| Compound | Functional | Remark | Binding energy of the free neutral atom to the sheet (positive if bound) [eV] |
|---|---|---|---|
| interstitial B inside the layer in free-standing monolayer 2H-MoS2 | r2SCAN+rVV10 | the same atoms are lower as another defect; not checked against measurements | 2.67 |
| adatom of S on free-standing monolayer WS2 (2H) under 2% biaxial compression | r2SCAN+rVV10 | not checked against measurements | 1.85 |